Computed values

## slab model of the monoclinic Hf<sub>0.5</sub>Zr<sub>0.5</sub>O<sub>2</sub> (001) surface (P21/c, free-standing, 6 cation layers), 2×1 cell with Hf and Zr in alternating planes, unpassivated surfaces, 2 Sm replacing Hf and 1 O vacancy per 53-Å² cell, dopants centrally placed
r2SCAN+rVV10 results
remark: not checked against measurements
average effective coordination number (ECN) of samarium atoms: 6.75
avg. bond length (Sm): 2.365 Å
mean Sm Bader charge: 2.16 e
distance between the two closest Sm atoms: 4.86 Å
smallest separation between samarium and a vacant oxygen site: 2.14 Å
mean change in the vectors of bonds distant from the dopant sites: 0.15 Å

## interstitial H in amorphous Sn-Zn oxide (Sn:Zn = 1:2)
HSE06 results
remark: a learned potential made the glass; not checked against measurements; the RPA puts such levels lower in energy; some of its traps are shallow in r2SCAN, and may ionise in a larger cell
standard deviation of the (+1/-1) charge transition level over sites: 0.25 eV
spread (1σ) of the +1/-1 defect transition level over sites, once any downhill hop has occurred in each charge state: 0.24 eV
std. dev. among sites of the +1/-1 transition energy level (only hydride sites kept for q = -1): 0.26 eV

## hexagonal indium mononitride, B<sub>In</sub>, charge +1, 1 unpaired electron, off-site B, no free-carrier scattering, 1×10²⁰ cm⁻³, direction-averaged
r2SCAN + T-matrix and Boltzmann transport results
remark: this method missed its lab check on dopants that give free carriers; the defect's scattering is probably a little low; leaves out scattering by the defect's spin or reorientation
LTC at room temperature with a 20 nm boundary MFP: 8.53 W/m·K
LTC at room temperature with a 100 nm boundary MFP: 16.3 W/m·K
LTC at room temperature with a 1000 nm boundary MFP: 28.3 W/m·K

## amorphous indium gallium zinc oxide with an atomic ratio of In:Ga:Zn = 1:2:1, O atom (bonded to 1 In, 2 Ga and 1 Zn; 3.75 Å from the defect) at an O vacancy holding two H (charge +2; as one H on metal and a hydroxyl; the missing O was bonded to 2 Ga and 1 Zn; nearest metals Ga at 1.6 Å, Zn at 2.7 Å, Ga at 2.8 Å, Ga at 2.8 Å and Ga at 3.1 Å)
r²SCAN results
remark: not checked against measurements; a learned potential made the glass; without the cell's charged background, about 0.2 eV higher per unit of positive charge; with the core hole its sign may differ
O 1s XPS binding energy shift (initial-state approximation) referenced to the mean of all O sites in the defect-free film: 0.42 eV
ΔE<sub>B</sub>(O 1s, initial state) with respect to the same site in the defect-free cell: 0.20 eV